DFT results

Crystal	Case	Method	Remark	ΔE_pass relative to F2 molecules, E_F at mid-gap of a-InGaZnO4 (negative = exothermic) [eV]	ΔE_pass for HF → passivated defect + 1/2 H2, E_F at midgap of a-InGaZnO4 (negative = exothermic) [eV]
model 2 of the a-SiO2/a-InGaZnO4 interface with a nearby O vacancy and added F	5.7 Å from interface 1 on the amorphous SiO2 side	HISS	one site in one model; not checked against measurements	-4.96	-1.92
near-interfacial V_O defect with one F atom added, a-Al2O3 on a-InGaZnO4	1.4 Å from interface 2 on the amorphous Al2O3 side	HSE06	one site in one model; a nearby site is lower; a lower state of another sort isn't counted; a lower structure may be missing; not checked against measurements	-3.43	-0.52